Calculated properties

Crystal & Space group & Theory & Result \\
\hline
rhombohedral MoMnCl$_6$ & R-3, no. 148 & r2SCAN+rVV10 & formation energy from the elements -1.33 eV per atom \\
L21 MnRu$_2$Ge & - & r²SCAN & mass per unit volume 10.29 g/cm3; formation energy with respect to competing phases -156 meV per atom; atomisation energy per atom 5.28 eV per atom; density of states at the Fermi energy 0.52 per eV per atom \\
orthorhombic FeNiCs$_2$O$_4$ & P222$_1$, no. 17 & r2SCAN+U & maximum local moment m$_{max}$ 3.63 μ_B; magnetisation μ$_{0M}$ 0.00 T; lowest energy among non-FM spin configurations, referenced to FM -339 meV per magnetic atom \\
tetragonal ordered Rb$_{0.5}$K$_{0.5}$CuF$_3$ & I422, no. 97 & r²SCAN & mass per unit volume 4.42 g/cm3; formation energy with respect to competing phases 2 meV per atom; atomisation energy per atom 3.85 eV per atom \\